orthorhombic Ga6Ca5O14 in No. 36, holes in the valence band by HSE06 with spin–orbit coupling → Seebeck coefficient α for a doping density of 1e+18/cm³ at 600 K 775 uV/K, Seebeck coefficient α for a doping density of 1e+19/cm³ at 600 K 576 uV/K, Seebeck coefficient α for a doping density of 1e+20/cm³ at 600 K 378 uV/K, Seebeck coefficient α for a doping density of 1e+21/cm³ at 600 K 180 uV/K
hexagonal SnCuPr in No. 194, mobile electrons by r2SCAN with spin–orbit coupling (remark: The undoped crystal's own electrons and holes change the coefficient by 10 μV/K or more up to 10²¹ per cm³ at 300 K, up to 10²¹ at 600 K and up to 10²¹ at 900 K, and the second set's often at heavier doping and lower temperature too. Those values hang on the overlap, and on giving electrons and holes the same relaxation time. r2SCAN can close a real gap. In the DFT code and without spin-orbit coupling, HSE06 gives these bands no gap) → Seebeck coefficient α for a doping density of 1e+18/cm³ at 600 K -14 uV/K, Seebeck coefficient α for a doping density of 1e+19/cm³ at 600 K -14 uV/K, Seebeck coefficient α for a doping density of 1e+20/cm³ at 600 K -14 uV/K, Seebeck coefficient α for a doping density of 1e+21/cm³ at 600 K -19 uV/K
monoclinic Ca2P2S6 in No. 14, holes in the valence band by r2SCAN with spin–orbit coupling → Seebeck coefficient α for a doping density of 1e+18/cm³ at 600 K 764 uV/K, Seebeck coefficient α for a doping density of 1e+19/cm³ at 600 K 565 uV/K, Seebeck coefficient α for a doping density of 1e+20/cm³ at 600 K 367 uV/K, Seebeck coefficient α for a doping density of 1e+21/cm³ at 600 K 170 uV/K
rhombohedral InZn2SbO6 in No. 146, holes in the valence band by HSE06 with spin–orbit coupling → Seebeck coefficient α for a doping density of 1e+18/cm³ at 600 K 854 uV/K, Seebeck coefficient α for a doping density of 1e+19/cm³ at 600 K 656 uV/K, Seebeck coefficient α for a doping density of 1e+20/cm³ at 600 K 458 uV/K, Seebeck coefficient α for a doping density of 1e+21/cm³ at 600 K 260 uV/K
monoclinic W2Sr3O9 in No. 15, holes in the valence band by HSE06 with spin–orbit coupling → Seebeck coefficient α for a doping density of 1e+18/cm³ at 600 K 782 uV/K, Seebeck coefficient α for a doping density of 1e+19/cm³ at 600 K 583 uV/K, Seebeck coefficient α for a doping density of 1e+20/cm³ at 600 K 385 uV/K, Seebeck coefficient α for a doping density of 1e+21/cm³ at 600 K 189 uV/K
monoclinic ScCuSeS in No. 12, mobile electrons by r2SCAN with spin–orbit coupling (remark: The undoped crystal's own electrons and holes change the coefficient by 10 μV/K or more up to 10¹⁸ per cm³ at 900 K, and the second set's often at heavier doping and lower temperature too. Those values hang on the gap, and on giving electrons and holes the same relaxation time. r2SCAN usually makes a gap too narrow. HSE06 gives these bands a gap of 1.63 eV) → Seebeck coefficient α for a doping density of 1e+18/cm³ at 600 K -684 uV/K, Seebeck coefficient α for a doping density of 1e+19/cm³ at 600 K -486 uV/K, Seebeck coefficient α for a doping density of 1e+20/cm³ at 600 K -290 uV/K, Seebeck coefficient α for a doping density of 1e+21/cm³ at 600 K -117 uV/K
orthorhombic LiGe2N3 in No. 36, holes in the valence band by r2SCAN with spin–orbit coupling → Seebeck coefficient α for a doping density of 1e+18/cm³ at 600 K 841 uV/K, Seebeck coefficient α for a doping density of 1e+19/cm³ at 600 K 643 uV/K, Seebeck coefficient α for a doping density of 1e+20/cm³ at 600 K 445 uV/K, Seebeck coefficient α for a doping density of 1e+21/cm³ at 600 K 252 uV/K
orthorhombic NbS8P2 in No. 64, mobile electrons by r2SCAN with spin–orbit coupling → Seebeck coefficient α for a doping density of 1e+18/cm³ at 600 K -684 uV/K, Seebeck coefficient α for a doping density of 1e+19/cm³ at 600 K -486 uV/K, Seebeck coefficient α for a doping density of 1e+20/cm³ at 600 K -289 uV/K, Seebeck coefficient α for a doping density of 1e+21/cm³ at 600 K -102 uV/K
triclinic PdSi3P2 in No. 1, holes in the valence band by HSE06 with spin–orbit coupling → Seebeck coefficient α for a doping density of 1e+18/cm³ at 600 K 181 uV/K, Seebeck coefficient α for a doping density of 1e+19/cm³ at 600 K 375 uV/K, Seebeck coefficient α for a doping density of 1e+20/cm³ at 600 K 203 uV/K, Seebeck coefficient α for a doping density of 1e+21/cm³ at 600 K 76 uV/K
rhombohedral RbTlS2O8 in No. 155, mobile electrons by r2SCAN with spin–orbit coupling → Seebeck coefficient α for a doping density of 1e+18/cm³ at 600 K -647 uV/K, Seebeck coefficient α for a doping density of 1e+19/cm³ at 600 K -449 uV/K, Seebeck coefficient α for a doping density of 1e+20/cm³ at 600 K -254 uV/K, Seebeck coefficient α for a doping density of 1e+21/cm³ at 600 K -78 uV/K
monoclinic Al2Cu2SeS3 in No. 5, mobile electrons by HSE06 with spin–orbit coupling → Seebeck coefficient α for a doping density of 1e+18/cm³ at 600 K -446 uV/K, Seebeck coefficient α for a doping density of 1e+19/cm³ at 600 K -261 uV/K, Seebeck coefficient α for a doping density of 1e+20/cm³ at 600 K -134 uV/K
orthorhombic GaBiSe3 in No. 40, holes in the valence band by r2SCAN with spin–orbit coupling (remark: The undoped crystal's own electrons and holes change the coefficient by 10 μV/K or more up to 10¹⁸ per cm³ at 900 K, and the second set's often at heavier doping and lower temperature too. Those values hang on the gap, and on giving electrons and holes the same relaxation time. r2SCAN usually makes a gap too narrow. HSE06 gives these bands a gap of 1.48 eV) → Seebeck coefficient α for a doping density of 1e+18/cm³ at 600 K 697 uV/K, Seebeck coefficient α for a doping density of 1e+19/cm³ at 600 K 499 uV/K, Seebeck coefficient α for a doping density of 1e+20/cm³ at 600 K 305 uV/K, Seebeck coefficient α for a doping density of 1e+21/cm³ at 600 K 126 uV/K
cubic sodium thioantimonate in No. 217, holes in the valence band by HSE06 with spin–orbit coupling → Seebeck coefficient α for a doping density of 1e+18/cm³ at 600 K 714 uV/K, Seebeck coefficient α for a doping density of 1e+19/cm³ at 600 K 516 uV/K, Seebeck coefficient α for a doping density of 1e+20/cm³ at 600 K 321 uV/K, Seebeck coefficient α for a doping density of 1e+21/cm³ at 600 K 144 uV/K
tetragonal Ag2SiP2 in No. 122, holes in the valence band by r2SCAN with spin–orbit coupling (remark: The undoped crystal's own electrons and holes change the coefficient by 10 μV/K or more up to 10¹⁸ per cm³ at 600 K and up to 10¹⁹ at 900 K, and the second set's often at heavier doping and lower temperature too. Those values, of which some even have their sign reversed, hang on the gap, and on giving electrons and holes the same relaxation time. r2SCAN usually makes a gap too narrow. HSE06 gives these bands a gap of 0.62 eV) → Seebeck coefficient α for a doping density of 1e+18/cm³ at 600 K 233 uV/K, Seebeck coefficient α for a doping density of 1e+19/cm³ at 600 K 236 uV/K, Seebeck coefficient α for a doping density of 1e+20/cm³ at 600 K 102 uV/K, Seebeck coefficient α for a doping density of 1e+21/cm³ at 600 K 82 uV/K
cubic IrBaP in No. 198, mobile electrons by HSE06 with spin–orbit coupling → Seebeck coefficient α for a doping density of 1e+18/cm³ at 600 K 9 uV/K, Seebeck coefficient α for a doping density of 1e+19/cm³ at 600 K 9 uV/K, Seebeck coefficient α for a doping density of 1e+20/cm³ at 600 K 9 uV/K, Seebeck coefficient α for a doping density of 1e+21/cm³ at 600 K 4 uV/K
tetragonal sodium octafluoroprotactinate(V) in No. 139, mobile electrons by HSE06 with spin–orbit coupling (remark: The electrons are so heavy that they may hop rather than move in bands, which the calculation assumes) → Seebeck coefficient α for a doping density of 1e+18/cm³ at 600 K -860 uV/K, Seebeck coefficient α for a doping density of 1e+19/cm³ at 600 K -662 uV/K, Seebeck coefficient α for a doping density of 1e+20/cm³ at 600 K -463 uV/K, Seebeck coefficient α for a doping density of 1e+21/cm³ at 600 K -262 uV/K